DFT results

We ran r2SCAN on HgGa2S4 [I-42m] and found that its theoretical band gap Eg is 1.8 eV. In experiments on HgGa2S4 (I-4), the band gap is 2.84 eV (300 K, same data interpreted as direct gap, unpolarized, optical measurements).

We ran r2SCAN on Mn2Fe2GeAs [Pmma] and found that its formation energy per atom is -0.2 eV/atom.

We ran r2SCAN on TiHf2O6 [Cc] and found that its shear modulus μ is 70 GPa and its elastic modulus is 189 GPa.

We ran HISS on ZrCaBa2H2O4 [P4/mbm] and found that its HISS-predicted energy gap is 4.83 eV and its theoretical HISS minimum direct gap minus fundamental gap is 0.19 eV.

We ran r2SCAN on La12OCl34 [P-1] and found that its cell volume per atom is 27 Å^3/atom.

When W4Na15O20(010) [P-1] (on: anion) is calculated with r2SCAN+U, the H adsorption energy at an anion site is -2.41 eV.

When SrLa3Al2Ir2O12 [R-3] is calculated with r2SCAN, the maximum on-site magnetic moment is 0.24 μB, the μ_0M_s is 0.05 T, the abs((N_↑ − N_↓)/(N_↑ + N_↓)) at EF is 83 % and the energetic preference for ferromagnetism over the lowest-lying alternative ordering is 8 meV per magnetic atom.

We ran HSE06 on ScBeZnMgLiSe5 [Pm] and found that its theoretical band gap Eg is 2.2 eV.

We ran r2SCAN on Ti47CoGe48 [Pm] and found that its crystal density is 6.30 g/cm^3, its energy above the lowest-energy combination of other phases is 54 meV atom⁻¹, its E_coh per atom is 4.88 eV/atom and its D(EF) is 0.31 per eV per atom.

When Be4LaNaN4 [I422] is calculated with HSE06, the formation energy per atom is -1.0 eV/atom.

We ran HSE06 on SnHfBa3Se4S3 [P63] and found that its theoretical band gap Eg is 0.8 eV.

We ran HSE06 on AgCsS [P4/nmm] and found that its theoretical band gap Eg is 2.0 eV.

We ran r2SCAN on Tl2GdCa [P4/mmm] and found that its cell volume per atom is 28 Å^3/atom.

We ran DD-r2SCANH with spin-orbit coupling on Zr2PbBaO6 [R3] and found that its theoretical band gap Eg is 5.2 eV.

We ran HSE06 on mercury(II) molybdate (HgMoO4) [C2/c] and found that its theoretical band gap Eg is 3.6 eV.

When Rb2SnO2 [P212121] is calculated with r2SCAN, the shear modulus μ is 14 GPa and the elastic modulus is 35 GPa.

When Pb4Au2Ca5(401) [Pbam] is calculated with r2SCAN, the work function is 3.3 eV.

We ran r2SCAN on TiRh3In2 [Cmmm] and found that its crystal density is 10.22 g/cm^3, its energy above the lowest-energy combination of other phases is 13 meV atom⁻¹, its E_coh per atom is 4.98 eV/atom and its D(EF) is 0.40 per eV per atom.

When ZnLaRbTe3 [Cmcm] is calculated with HSE06, the theoretical minimum direct band gap is 2.29 eV.

When GaCu3Mg2 [R-3m] is calculated with r2SCAN, the bulk modulus B is 100 GPa.

When Nb3GaO9 [Pc] is calculated with r2SCAN, the theoretical minimum direct band gap is 3.21 eV.

When CdNa2SiSe4 [C2] is calculated with HSE06+D3, the theoretical minimum direct band gap is 3.07 eV and the crystal density is 4.31 g/cm^3.

When K2BaGa4Si8Te24 [P422] is calculated with HSE06, the theoretical band gap Eg is 0.8 eV.

We ran a search for surface states (r2SCAN) on Zn2CdMg2S5 [Pmm2] (face: (1 0 0)) and found that its theoretical energy range of the band gap covered by surface states is 0.00 eV, its theoretical energy by which filled surface states extend into the bandgap is 0.00 eV and its theoretical extent of unoccupied surface states into the band gap is 0.00 eV.